First-principles data

Sc₄InN₅ in R3̄m, rhombohedral, Fᵢ×, 30-atom cell
functional: PBEsol
largest shift of a host atom: 0.323 Å

fcc zirconium, (001)-oriented surface, 11.2 Å film
functional: PBEsol
density of states within about 0.2 eV of the Fermi level: 1.796 states/eV per atom

Hf₂Ti₃CN₄ in R3̄m, rhombohedral
functional: r²SCAN+D3(BJ)
density of states within about 0.4 eV of the Fermi level: 0.359 states/eV per atom

CdZn₃S₂Se₂ in P3m1, trigonal
functional: PBE0@PBE
computed band gap: 2.4 eV